First-principles data

Mg₂ScCr₃S₈(0001) surface (space group R3̄m, #166), outermost layer half a plane of Sc, subsurface Mg, from the bulk band edges by r²SCAN => ionization energy 5.48 eV
silver metasilicate(011) surface (space group P2₁2₁2₁, #19), outermost layer half a plane of Ag, subsurface Ag, from the bulk band edges by HSE => ionization energy 6.05 eV
CaAgF₃(010) surface (space group Pnma, #62), outermost layer F, subsurface Ca, from the bulk band edges by r²SCAN => ionization energy 5.78 eV
PbSnTe2 (space group R-3m), (0001) surface, ending in half a plane of Sn over Te, from the bulk band edges by HSE => ionization energy 4.34 eV
Ba₄ZrN₄(1̄13) surface (space group P1̄, #2), outermost layer N (out of Ba₂ZrN₂), subsurface Ba (out of BaN), N (out of BaN), Ba₂ZrN (out of Ba₂ZrN₂) and BaN, from the bulk band edges by HSE => ionization energy 2.67 eV
Ba₃Al₄O₉(010) surface (space group P1̄, #2), outermost layer Ba, subsurface O, from the bulk band edges by HSE => ionization energy 5.09 eV
BaSrTi2O6 (space group P4/mmm), (100) surface, ending in BaSrO2 over Ti2O4, from the bulk band edges by HSE => ionization energy 4.01 eV
ZnAlCrS₄(110) surface (space group Imma, #74), outermost layer half a plane of Zn, subsurface 2 S, from the bulk band edges by HSE => ionization energy 6.76 eV